Simulation summary

We ran vdW-DF3-opt1 on ordered In0.5Ga0.5S0.5Se0.5 (R3m, No. 160) ((0001) biaxial strain, ε∥ = -3%, ε⊥ = 0) and found that its energy relative to the unstrained cell is 17.15 meV/atom and its mean in-plane stress, positive in tension is -3.724 GPa.

When rutile-type IrO2 (+2% uniaxial deformation along [100]) is calculated with PET-OMAD-S (machine-learned potential), the energy relative to the unstrained cell is 1.073 meV/atom and the uniaxial stress, positive in tension is 1.666 GPa.

When alpha-Li2O (+1.6% uniaxial deformation along [110]) is calculated with PBEsol+D3, the energy relative to the unstrained cell is 0.991 meV/atom and the uniaxial stress, positive in tension is 2.492 GPa.

When ordered MgSe0.2Te0.8 (I-4m2, No. 119) ((001) biaxial strain, ε∥ = -3%, ε⊥ = 0) is calculated with PBEsol+SOC, the energy relative to the unstrained cell is 15.59 meV/atom and the mean in-plane stress, positive in tension is -2.781 GPa.